DFT results

V_N–F complex near the pseudomorphic Al0.25Ga0.75N/GaN(0001) interface, 1.0 Å into the Al0.25Ga0.75N from interface 1, the Ga face, (0001), of GaN against Al0.25Ga0.75N by HISS (remark: one site in one model; not checked against measurements) → passivation reaction energy (negative if exothermic) exchanging atoms with F2 molecules (Fermi level at mid-gap of GaN) -4.68 eV, passivation reaction energy (negative if exothermic) from HF, releasing 1/2 H2 (Fermi level at mid-gap of GaN) -1.64 eV
V_O with added F near the a-SiO2/a-InGaZnO4 interface, 0.1 Å into the a-SiO2 from interface 2 by r2SCAN (remark: one site in one model; a nearby site is lower; a lower state of another sort isn't counted; not checked against measurements) → passivation reaction energy (negative if exothermic) exchanging atoms with F2 molecules (Fermi level at mid-gap of amorphous InGaZnO4) -5.34 eV, passivation reaction energy (negative if exothermic) from HF, releasing 1/2 H2 (Fermi level at mid-gap of amorphous InGaZnO4) -2.53 eV
F at an O vacancy near the interface of SiO2 with the polar faces of 4H-SiC, 3.1 Å deep in amorphous SiO2 measured from interface 1, SiO2 on the (0001) Si face of 4H-SiC by HSE06 (remark: one site in one model; not checked against measurements) → passivation reaction energy (negative if exothermic) exchanging atoms with F2 molecules (Fermi level at mid-gap of 4H-SiC) -4.59 eV, passivation reaction energy (negative if exothermic) from HF, releasing 1/2 H2 (Fermi level at mid-gap of 4H-SiC) -1.69 eV
near-interface V_O–F defect in the m-HfO2(001)/a-SiO2 stack, defect depth 2.5 Å from interface 1, host m-HfO2 by r2SCAN (remark: one site in one model; not checked against measurements) → passivation reaction energy (negative if exothermic) exchanging atoms with F2 molecules (Fermi level at mid-gap of monoclinic HfO2) -5.59 eV, passivation reaction energy (negative if exothermic) from HF, releasing 1/2 H2 (Fermi level at mid-gap of monoclinic HfO2) -2.77 eV